DFT results

Cd2 Mg1 Se3 (space group P63mc, #186); PBEsol; lowest optical phonon at the zone centre (negative if imaginary) 21.38 cm⁻¹; mean lattice thermal conductivity at 300 K 5.236 W/(m K); lattice thermal conductivity across the c axis at 300 K 5.820 W/(m K); lattice thermal conductivity along the c axis at 300 K 4.066 W/(m K); mean lattice thermal conductivity at 300 K with a single isotope of each element 5.356 W/(m K)
Au3 Si1 Sr2 (space group R-3m, #166); optB88-vdW; lowest optical phonon at the zone centre (negative if imaginary) 29.45 cm⁻¹
Cs2FBr (space group R-3m); PBEsol; lowest optical phonon at the zone centre (negative if imaginary) 46.37 cm⁻¹
O4 W1 Y1 (space group Cmmm, #65), -2% equibiaxial strain in (001); PET-OMAD-S (machine-learned potential); lowest optical phonon at the zone centre (negative if imaginary) -67.52 cm⁻¹
Hf1 Pt1 S3 Te1 (space group P3m1, #156); r²SCAN+rVV10; lowest optical phonon at the zone centre (negative if imaginary) 22.76 cm⁻¹
Ca2 Hg1 Pb1 (space group Fm-3m, #225); PBEsol; lowest optical phonon at the zone centre (negative if imaginary) 48.13 cm⁻¹
Pt1 Se4 Ti1 (space group P-3m1, #164); r²SCAN+D3(BJ); lowest optical phonon at the zone centre (negative if imaginary) 29.73 cm⁻¹
Cd2 S2 Te3 Zn3 (space group R3m, #160), at p = 0.5 GPa; HSE06; lowest optical phonon at the zone centre (negative if imaginary) 26.26 cm⁻¹
F6 Hf1 Hg1 (space group R-3, #148); PBEsol (remark: doubtful); lowest optical phonon at the zone centre (negative if imaginary) 45.24 cm⁻¹; birefringence (extraordinary less ordinary index) 0.011
Be1 Mn1 O4 Zn2 (space group I-42m, #121), uniaxially strained by -0.8% along [110]; PET-OMat-S (machine-learned potential); lowest optical phonon at the zone centre (negative if imaginary) 132.4 cm⁻¹
Ge1 La2 Ru2 Si1 (space group P4mm, #99), at p = 2 GPa; PET-OMAD-S (machine-learned potential); lowest optical phonon at the zone centre (negative if imaginary) 89.47 cm⁻¹
Ca3 Mg1 O4 (space group Cmmm, #65), +1.6% [001] uniaxial strain, lateral dimensions fixed; r2SCAN; lowest optical phonon at the zone centre (negative if imaginary) 104.3 cm⁻¹; mean electronic relative permittivity 3.477; long-wavelength refractive index (mean over directions) 1.865